Simulation summary

At the DFT-PBE level, the point defect Vac_B[0] (site 1 of 2) in zirconium niobium boride (ZrNb3B8) in P6/mmm (24-atom supercell) shows a density of states within about 0.4 eV of the Fermi level of 0.243 states/eV per atom.